Calculated properties

[r2SCAN+rVV10] MoS2 (P6_3/mmc, No. 194), 2H polytype, in tension along [0001], other stresses relaxed: shortest Mo-S distance (among the unstrained crystal's neighbours, at the highest stress) = 2.4 Å, longest Mo-S distance (among the unstrained crystal's neighbours, at the highest stress) = 2.40 Å